Task: estimate the PBEsol on HSE06 geometries result for Vac<sub>Si</sub>-C<sub>Si</sub> in 4H-SiC (4H polytype, charge -3, spin 1/2, on the hexagonal site of Si and the quasi-cubic site of Si, about Cs symmetry, nucleus: C with 3 Si at 1.77 to 1.78 Å, 3.42 Å from the atom with the most spin, mean of 2 alike).
Answer: A<sub>iso</sub>(¹³C) 11.6 MHz, dipolar ¹³C hyperfine coupling constant T (A∥ = a<sub>iso</sub> + 2T) 5.13 MHz and site spin magnetisation (Voronoi-cell integration) 0.058 electrons

Task: estimate the r2SCAN on HSE06 geometries result for Vac<sub>C</sub>-O<sub>C</sub> in cubic diamond (C) (charge -2, spin 1, about Cs symmetry, nucleus: C with 4 C at 1.53 to 1.55 Å, 2.43 Å from the atom with the most spin) (remark: in a test radical the isotropic part was over 25% off the all-electron value).
Answer: A<sub>iso</sub>(¹³C) 15.9 MHz and dipolar ¹³C hyperfine coupling constant T (A∥ = a<sub>iso</sub> + 2T) 1.99 MHz

Task: estimate the hybrid DFT (HSE06) result for Co<sub>i</sub>-C<sub>Si</sub> in diamond cubic Si in Fd-3m (charge 0, spin 1/2, about C2v symmetry, nucleus: C with 4 Si at 1.97 to 1.99 Å, part of the defect, 3.12 Å from the atom with the most spin).
Answer: A<sub>iso</sub>(¹³C) -49.1 MHz, dipolar ¹³C hyperfine coupling constant T (A∥ = a<sub>iso</sub> + 2T) 0.60 MHz, site spin magnetisation (Voronoi-cell integration) -0.028 electrons, s-orbital spin population in the atom's PAW sphere -0.007 electrons and p-projected spin magnetization within the atom's PAW sphere -0.011 electrons

Task: estimate the hybrid DFT (HSE06) result for C<sub>Si</sub>-C<sub>N</sub> in β-Si<sub>3</sub>N<sub>4</sub> in P6<sub>3</sub>/m (charge 0, spin 1/2, on the N site with 3 Si at a mean 1.73 Å, about Cs symmetry, nucleus: C with 1 C at 1.55 Å and 2 Si at 1.86 Å, part of the defect and with the most spin).
Answer: A<sub>iso</sub>(¹³C) 86.2 MHz, dipolar ¹³C hyperfine coupling constant T (A∥ = a<sub>iso</sub> + 2T) 70.3 MHz, site spin magnetisation (Voronoi-cell integration) 0.752 electrons, s-orbital spin population in the atom's PAW sphere 0.026 electrons and p-projected spin magnetization within the atom's PAW sphere 0.392 electrons